Computed values

With PET-OMat-S (machine-learned potential), we obtain for TaCoNiAl [R-3m] ((2,2) superlattice) a formation energy of -0.45 eV per atom. With SCAN+rVV10, we obtain for Zr2CuAsP [P3m1] ((4,4) superlattice) (remark: doubtful: it includes the strain energy of another functional's geometry) a formation energy of -1.03 eV per atom. Calculations on ZrNi2Si2 [I4/mmm] with revTPSS (remark: doubtful: it includes the strain energy of another functional's geometry) yield a formation energy of -0.91 eV per atom. Calculations on AlB2-type CrB2 [P6/mmm] with GGA-PBEsol yield a formation energy of -0.37 eV per atom. As measured, it has a formation enthalpy of -31 kcal/mol (C32, hexagonal). With WC, we obtain for Hf2Au2InGa [R3m] ((1,1) superlattice) a formation energy of -0.49 eV per atom. With LAK, we obtain for SnGeSi2C2 [Pmm2] ((2,2) superlattice) (remark: doubtful: it includes the strain energy of another functional's geometry) a formation energy of 0.58 eV per atom. With rev-vdW-DF2, we obtain for a sheet of InGaSe2 a formation energy of -0.45 eV per atom. With r2SCAN+rVV10, we obtain for Ti4CdAu [P4/mmm] ((1,1) superlattice) (remark: doubtful: it includes the strain energy of another functional's geometry) a formation energy of -0.23 eV per atom. With N12, we obtain for Y2Si3Ge3 [C2/m] ((2,2) superlattice) a formation energy of -0.51 eV per atom. With TM, we obtain for Zr2Ti2IrCu [P4/mmm] ((1,1) superlattice) (remark: doubtful: it includes the strain energy of another functional's geometry) a formation energy of -0.37 eV per atom. With HSE, we obtain for Ag2SnP2 [P-3m1] (remark: doubtful: it includes the strain energy of another functional's geometry) a formation energy of 0.18 eV per atom. With r²SCAN, we obtain for ZnCoPd6 [P-3m1] (2 + 2 superlattice) (remark: doubtful: it includes the strain energy of another functional's geometry) a formation energy of -0.14 eV per atom. With r²SCAN, we obtain for YbPt2As2 [Fmmm] a formation energy of -0.76 eV per atom. With HSE, we obtain for BaSrHgSn [P4/mmm] ((2,2) superlattice) (remark: doubtful: it includes the strain energy of another functional's geometry) a formation energy of -0.63 eV per atom. Calculations on Mo2SiP [P2_1/c] ((2,2) superlattice) with AM05 (remark: doubtful: it includes the strain energy of another functional's geometry) yield a formation energy of -0.50 eV per atom. Calculations on Gd2VAsO8 [Pmma] (2 + 2 superlattice) with HSE (remark: doubtful: it includes the strain energy of another functional's geometry) yield a formation energy of -2.78 eV per atom. With GGA-PBEsol, we obtain for TiCoNiAl2 [Pc] (2 + 2 superlattice) a formation energy of -0.23 eV per atom. With GGA-PBEsol, we obtain for KInAs [C2/m] a formation energy of -0.41 eV per atom. With r²SCAN, we obtain for LaAg2AlIn [I4mm] ((1,1) superlattice) a formation energy of -0.39 eV per atom. Calculations on Mg2ZnAl2 [P2/m] with HSE (remark: doubtful) yield a formation energy of 0.01 eV per atom. With MACE-MPA-0 (machine-learned potential), we obtain for Ti4Ni3Pt3 [C2/m] ((2,2) superlattice) a formation energy of -0.65 eV per atom. Calculations on ZrNi2SiGe [I4mm] (3 + 3 superlattice) with r²SCAN yield a formation energy of -0.72 eV per atom. With SCAN, we obtain for NiPtAl4 [P4/mmm] (1 + 1 superlattice) (remark: doubtful: it includes the strain energy of another functional's geometry) a formation energy of -0.83 eV per atom. With r²SCAN, we obtain for Zr4FeCo [I422] a formation energy of -0.08 eV per atom. Calculations on Cu4Ge2Se3S3 [Pmm2] ((1,1) superlattice) with r²SCAN yield a formation energy of -0.35 eV per atom. With DFT-LDA, we obtain for Ge2InGaBi2Se2 [P3m1] ((2,2) superlattice) (remark: doubtful: it includes the strain energy of another functional's geometry) a formation energy of -0.14 eV per atom. With PET-OMat-S (machine-learned potential), we obtain for Pd4Si [Cmmm] a formation energy of -0.47 eV per atom. Calculations on MnFeCo6Ga4 [Cmmm] ((1,1) superlattice) with r²SCAN (remark: doubtful: it includes the strain energy of another functional's geometry) yield a formation energy of -0.22 eV per atom. Calculations on SrNiRuSiGe [Imm2] ((1,1) superlattice) with SevenNet-0 (machine-learned potential) yield a formation energy of -0.62 eV per atom. Calculations on Na2Sr2ZnHgBi2 [P-4m2] ((1,1) superlattice) with r²SCAN yield a formation energy of -0.61 eV per atom. With MS0, we obtain for Zr4RuRh3 [Amm2] (remark: doubtful: it includes the strain energy of another functional's geometry) a formation energy of -0.84 eV per atom. Calculations on a sheet of CaTlSCl with PET-OMat-S (machine-learned potential) (remark: doubtful: it includes the strain energy of another functional's geometry) yield a formation energy of -1.63 eV per atom.